{"compound": "freestanding (001)-oriented ZrO₂ thin film 6 cation layers thick, cut from the ferroelectric orthorhombic Pca2_1 phase", "system": "polar axis c, with 3 H2O taken up on each face per 27 Å² cell, faces named by its polarization as cut", "method": "HSE06 on r2SCAN+rVV10 geometries", "remark": "not checked against measurements; the film left that phase as it relaxed, and what it became depends on the search", "slab energy in excess of the bulk crystal and free H₂O at 0 K, divided by the total area of both surfaces [J/m^2]": -0.432, "relative energy ΔE taking the bulk m-phase (P21/c) and isolated H₂O at 0 K as zero [meV per cation]": -57.4}
{"compound": "freestanding (111)-oriented HfO₂ thin film 5 cation layers thick, cut from the ferroelectric orthorhombic Pca2_1 phase", "system": "polar axis c, with 1 HF taken up on each face per 45 Å² cell", "method": "LDA on r2SCAN+rVV10 geometries", "remark": "not checked against measurements; includes the effect of the field from its faces' net charge", "slab energy in excess of the bulk crystal and free HF at 0 K, divided by the total area of both surfaces [J/m^2]": 0.798, "relative energy ΔE taking the bulk m-phase (P21/c) and isolated HF at 0 K as zero [meV per cation]": 272.3, "adsorption energy per HF relative to the bare film (negative if favorable) [eV]": -2.441}
{"compound": "freestanding (001)-oriented Hf₀.₅Zr₀.₅O₂ thin film 2 cation layers thick, cut from the ferroelectric orthorhombic Pca2_1 phase", "system": "polar axis c, Hf and Zr in alternate planes, with 2 H2O taken up on each face per 26 Å² cell", "method": "HSE06 on r2SCAN+rVV10 geometries", "remark": "not checked against measurements; includes the effect of the field from its faces' net charge; it may have no barrier to the lower form; only metastable", "slab energy in excess of the bulk crystal and free H₂O at 0 K, divided by the total area of both surfaces [J/m^2]": 0.037, "relative energy ΔE taking the bulk m-phase (P21/c) and isolated H₂O at 0 K as zero [meV per cation]": 97.5}
{"compound": "10-cation-layer free-standing (0001) slab of hexagonal wurtzite GaN (P63mc)", "system": "bare", "method": "PBEsol on r2SCAN+rVV10 geometries", "remark": "not checked against measurements; the relaxation didn't fully converge; unsure, as the film's gap is nearly or fully closed in r2SCAN+rVV10; includes the effect of the field from its faces' net charge", "surface excess energy per unit area relative to the parent crystal, averaged over both sides [J/m^2]": 3.141, "E − E_bulk(wurtzite, P63mc) [meV per cation]": 344.3}
{"compound": "a free-standing (0001) film of 2 cation layers cut from wurtzite (P63mc) ZnO", "system": "bare, faces named by its polarization as cut", "method": "PBEsol on r2SCAN+rVV10 geometries", "remark": "not checked against measurements; the film left that phase as it relaxed, and what it became depends on the search", "surface excess energy per unit area relative to the parent crystal, averaged over both sides [J/m^2]": 0.695, "E − E_bulk(wurtzite, P63mc) [meV per cation]": 392.0, "E_vac(P+ face) − E_vac(P− face) [eV]": -0.02}
{"compound": "isolated slab of 3 cation layers cut parallel to the (010) plane of β-Ga₂O₃ (space group C2/m)", "system": "indexed on a 12.2 × 3.0 × 5.8 Å cell, bare", "method": "PBEsol on r2SCAN+rVV10 geometries", "remark": "not checked against measurements; the film left that phase as it relaxed, and what it became depends on the search", "surface excess energy per unit area relative to the parent crystal, averaged over both sides [J/m^2]": 0.980, "energy relative to the bulk β (C2/m) phase [meV per cation]": 705.0, "magnitude of the vacuum-level offset between the two faces [eV]": 0.00}